Computed values

Formula  Symmetry  System  Method  Result
Ag4Sn  C2/m  +3.6% biaxial strain in the (100) plane, other dimensions held  r2SCAN  average nearest-neighbor distance ⟨dNN⟩ 2.938 Å; shortest Ag–neighbor distance in the first coordination shell 2.930 Å; maximum first-shell bond length around silver 3.092 Å
Ti2Ta2SSe7  P3m1  on the lattice of Hf2Ta2SSe7  r²SCAN+D3(BJ)  average nearest-neighbor distance ⟨dNN⟩ 2.573 Å; average Ti-site bond length (6 nearest neighbors) 2.565 Å
Y2CoPt  P4/mmm  lattice fixed to that of Y2CoNi  r2SCAN  average nearest-neighbor distance ⟨dNN⟩ 2.917 Å; average Pt-site bond length (8 nearest neighbors) 2.949 Å
FeRh4AuGa2  P4/mmm  on the lattice of FeRh4CuGa2  r2SCAN  average nearest-neighbor distance ⟨dNN⟩ 2.560 Å; average Au-site bond length (8 nearest neighbors) 2.630 Å
NbRh2Zn  I4/mmm  +1.8% [001]/[110] shear strain  r2SCAN  average nearest-neighbor distance ⟨dNN⟩ 2.671 Å; shortest Rh–neighbor distance in the first coordination shell 2.671 Å; maximum first-shell bond length around rhodium 2.890 Å
BaLi4Sb2  R-3m  +4.5% [0001]/[11-20] shear strain  r2SCAN  average nearest-neighbor distance ⟨dNN⟩ 2.899 Å; shortest Li–neighbor distance in the first coordination shell 2.765 Å; maximum first-shell bond length around lithium 3.252 Å
1T-PtS2  -  +1.12% [1-100]/[0001] shear strain  HSE06+D3  average nearest-neighbor distance ⟨dNN⟩ 2.370 Å; shortest S–neighbor distance in the first coordination shell 2.370 Å; maximum first-shell bond length around sulfur 2.372 Å
Zn2N  P42/mnm  lattice fixed to that of Co2N  r2SCAN  average nearest-neighbor distance ⟨dNN⟩ 1.817 Å; average Zn-site bond length (3 nearest neighbors) 1.878 Å
Ni3Au2Zn3  P-4m2  +1.5% uniaxial strain along [001], other dimensions held  r2SCAN  average nearest-neighbor distance ⟨dNN⟩ 2.637 Å; shortest Au–neighbor distance in the first coordination shell 2.629 Å; maximum first-shell bond length around gold 2.726 Å
La2Cu2Mg  Immm  on the lattice of La2Cu2Zn  r2SCAN  average nearest-neighbor distance ⟨dNN⟩ 2.720 Å; average Mg-site bond length (4 nearest neighbors) 2.631 Å
LiAuBi2Se4  P2/m  lattice fixed to that of LiAgBi2Se4  r2SCAN  average nearest-neighbor distance ⟨dNN⟩ 2.875 Å; average Au-site bond length (6 nearest neighbors) 2.846 Å
monoclinic BaBiO3  C2/m  +3.6% [010]/[100] shear strain  r2SCAN  average nearest-neighbor distance ⟨dNN⟩ 2.266 Å; shortest Ba–neighbor distance in the first coordination shell 2.717 Å; maximum first-shell bond length around barium 2.939 Å